Calculated properties

SCAN+rVV10 gives a Si dopant on a C site in Hf₃NbCN₂ in I4mm, #107 (1 out of 5) a N(E) within ~0.4 eV of E_F of 0.425 states/eV per atom.
HISS gives TiNbSi2As2 in P4mm a N(E) within ~0.4 eV of E_F of 0.235 states/eV per atom.
r2SCAN meta-GGA predicts that a Pt dopant on a Ni site (next to 4 Cu and 8 Ni) in Co₃Ni₄Cu in P4mm, #99 (doped with 6.25% platinum) has a N(E) within ~0.4 eV of E_F of 0.899 states/eV per atom, a spin polarization near E_F of -69.03 %, a total spin magnetic moment of the cell of 33.24 μ_B and a maximum site-projected spin moment of 1.975 μ_B.
GGA-PBEsol gives a Sb dopant on a Bi site in Pd₅ZnBi in P4/mmm, #123 (1 out of 4) a N(E) within ~0.4 eV of E_F of 0.539 states/eV per atom.